Computed values

- adlayer of RuCp on Ru(10-15), surface cell area 1.35 nm²: rev-vdW-DF2 work function (3.0 per nm²) 3.80 eV, mean Bader charge per adsorbate (3.0 per nm²) -0.04 e, work function (4.4 per nm²) 3.83 eV, mean Bader charge per adsorbate (4.4 per nm²) -0.07 e
- aqueous cleavage of the Si-C bond of Si(OH)3-CH2SiH3 (a cluster model of SiC or SiCO) by water (helped by NH3), 1 M etchant, 3 more waters treated explicitly, associative channel: ωB97M-V/C-PCM//B3LYP-D4 (remark: this method missed its lab check) Gibbs energy of the reactant complex relative to the separated reactants (25 °C) 22.7 kJ/mol, Gibbs energy of the first transition state relative to the separated reactants (Si-O forms and H transfer, 25 °C) 70.2 kJ/mol, Gibbs energy of the intermediate relative to the separated reactants (adduct, 25 °C) 63.2 kJ/mol, Gibbs energy of the second transition state relative to the separated reactants (Si-C breaks and H transfer, 25 °C) 135.5 kJ/mol, Gibbs energy of the product complex relative to the separated reactants (25 °C) -70.9 kJ/mol
- nitrogen-doped polar orthorhombic Hf0.5Zr0.5O2 (space group Pca2_1), N on 6.25% of anion sites, compensating V_O on 3.12% of O sites, relaxed lattice parameters and positions (zero stress), one Hf16Zr16O58N4 SQS, no configurational averaging: HSE06 on r2SCAN+rVV10 geometries (remark: not checked against measurements) calculated band gap (counting any defect levels) 4.71 eV
- perovskite phase of SrTiO3, (001) film at +2% biaxial strain, space group Ima2, pseudocubic axes a ≤ b: LDA (remark: the same calculation in PBEsol on the r2SCAN+rVV10 structure missed its lab check) optical permittivity along a 5.83, optical permittivity along b 5.83, optical permittivity along c 6.17
- aqueous cleavage of the Si-Si bond of SiH2-SiH2 in the ring SiH2(SiH2)5 (a cluster model of amorphous silicon) by water, 3 additional explicit water molecules, pure water, direct pathway without an adduct, not the lowest path found: r2SCAN-D4/SMD//B3LYP-D4 (remark: this method missed its lab check; rough, as a constrained structure stands in for a saddle) Gibbs energy barrier at 25 °C (largest rise from the reactants or any minimum reached first) 130.0 kJ/mol
- InGaZnO4 in the amorphous state, O atom (bonded to 1 In, 1 Ga and 1 Zn; 2.51 Å from the defect) at an O vacancy holding one H (charge -1; as H on metal; the missing O was bonded to 2 In, 1 Ga and 1 Zn; nearest metals Zn at 1.6 Å, Ga at 2.2 Å, In at 2.4 Å, Ga at 3.1 Å and In at 3.3 Å): HSE06 on r2SCAN geometries (remark: such values missed their lab check; a learned potential made the glass; metals trap two of the electrons, and in HSE06 such forms are almost never as stable as charge +1) quadrupole coupling C_Q of ¹⁷O 2.88 MHz
- WCl6/α-Al2O3(0001) (clean surface), associative (non-dissociative) adsorption at 0.73 nm⁻²: r2SCAN+rVV10 (remark: at best metastable, as a reacted form is lower in r2SCAN+rVV10) deformation energy of the surface 0.28 eV, deformation energy of the adsorbate 0.21 eV, interaction energy of the deformed adsorbate and surface -1.52 eV, nonlocal dispersion term of the adsorption energy -0.44 eV
- Sc(cyclo[CCHCHCHCH])Cp adsorbed on Al/Sc-terminated Al3Sc(111): r2SCAN+rVV10//rev-vdW-DF2 (remark: the same calculation in rev-vdW-DF2 missed its lab check) formation energy (against Sc(s), CH4(g) and H2(g)) 9.22 eV